{"formula": "Sc4InN5(001) slab", "sg": "I4/m, No. 87", "case": "thickness t = 4.5 Å", "xc": "PET-OMat-S (machine-learned potential)", "specific surface energy [J/m²]": 0.98}
{"formula": "TiGeSi(100) slab", "sg": "Fdd2, No. 43", "case": "thickness t = 3.7 Å", "xc": "DFT (LDA)", "remark": "doubtful: it includes the strain energy of another functional's geometry", "specific surface energy [J/m²]": 1.94}
{"formula": "Cu", "case": "(0001) slab, ≈13-Å-thick layer", "xc": "SCAN", "computed VBM–CBM gap [eV]": 0.00}
{"formula": "monoclinic HfO2(001) slab", "sg": "P21/c, No. 14", "case": "thickness t = 7.9 Å", "xc": "HSE06@PBE", "electron affinity [eV]": 2.33, "observed": "HfO2 (phase not stated): electron affinity = 2.7 eV"}